Ru (0001), bare, reaction Hf(MeCp)2Me(OMe) → C14H19HfO* + H* (by C-H scission; Hf(MeCp)2Me(OMe) = methoxo(methyl)bis(methylcyclopentadienyl)hafnium), 1.01 nm² cell
functional: r2SCAN+rVV10
remark: crowded by its periodic images; other bonds change too
q_B(reacting C, TS) from Bader charge analysis: -0.45 e
q_B(reacting H, TS) from Bader charge analysis: -0.05 e